[r2SCAN meta-GGA] Mg2GaPN4 (Pmn21): electron effective mass = 0.33 m_e
[r2SCAN, over all directions] Bi2TeS2 (R3m): electron effective mass = 0.29 m_e
[r2SCAN+rVV10] Rb3ScV2O8 (P-3m1): electron effective mass = 1.52 m_e
[HSE06 with spin-orbit coupling where it matters, over all directions] BeAl2O4 (beryllium aluminium oxide) (Pnma): electron effective mass = 0.43 m_e
[HSE06 with spin-orbit coupling where it matters, over all directions] zircon-type scandium orthovanadate (I41/amd): electron effective mass = 1.10 m_e
[HSE06 with spin-orbit coupling where it matters, over all directions] Ga3SiCN3 (Pm): electron effective mass = 0.27 m_e
[HSE06 with spin-orbit coupling where it matters, over all directions] Sr2CaWO6 (Pmmn): electron effective mass = 1.17 m_e
[r2SCAN+rVV10, without spin-orbit coupling, over all directions] Ge3P4 (P-43m): electron effective mass = 0.31 m_e